DFT results

## ordered Na0.5Li0.5CuH2 [I-42m]
HSE06 hybrid DFT results
volume: 9.9 Å³/atom

## SnTa2O6 [C2/c]
HSEsol results
magnetization M: 0.00 Bohr magnetons per atom

## Mg3NiSi2O8 (01-12) [R-3m]
r2SCAN+U results
remark: may be polar
E_surf: 2.56 J m-2

## MgGa2GeN4 [Pmn21], temperature: 300
r2SCAN meta-GGA results
r2SCAN BTE lattice thermal conductivity along c at room temperature: 98.43 W/(m·K)

## magnesium polonide [F-43m]
strained cells' stresses (r2SCAN+rVV10) results
longitudinal elastic constant supplied to AMSET: 48 GPa

## TiTaRu4AlSi [P4/mmm], temperature: 300, mass of: Ta, mass: 145.0
Boltzmann equation in r2SCAN, with Ta's mass set to 145 results
remark: without scattering by electrons
average lattice thermal conductivity at room temperature (BTE, r2SCAN) with the atomic mass of one element changed: 18.18 W/(m·K)
largest principal value of the r2SCAN BTE lattice thermal conductivity tensor at room temperature with the mass of one element artificially altered: 18.29 W/(m·K)
minimum over directions of the lattice thermal conductivity κl at room temperature from r2SCAN Boltzmann transport with mass substitution on one element: 17.97 W/(m·K)
κ_lat anisotropy ratio (max/min) at room temperature from the r2SCAN phonon BTE with mass substitution on a single element: 1.02
mean phonon thermal conductivity of the isotopically pure crystal at room temperature from the Boltzmann transport equation in r2SCAN, with the mass of one element altered: 20.61 W/(m·K)
κL along a at room temperature (BTE, r2SCAN, one element's mass modified): 18.29 W/(m·K)

## Rb4ZnP2 [R-3m]
G0W0@r2SCAN, with spin-orbit coupling where it matters, at 300 K results
conduction-band density of states mass from G₀W₀: 0.29 m_0

## Ge2SiO6 [P42/mnm], temperature: 300, grain: 20
Boltzmann equation in r2SCAN results
directionally averaged lattice thermal conductivity κL at room temperature from the r2SCAN phonon BTE: 36.43 W/(m·K)
lattice contribution to the thermal conductivity along the least conducting axis at room temperature, calculated by solving the BTE with the r²SCAN functional: 33.65 W/(m·K)
ratio of maximum to minimum directional lattice thermal conductivity at room temperature from the Boltzmann transport equation with the r2SCAN functional: 1.25
average phonon linewidth-to-frequency ratio at room temperature from the Boltzmann transport equation with r2SCAN: 0.73 %
off-diagonal share of the lattice thermal conductivity at room temperature from r2SCAN Boltzmann transport: 1.32 %
r²SCAN κl,avg at room temperature and grain size d = 20 nm: 10.2 W/(m·K)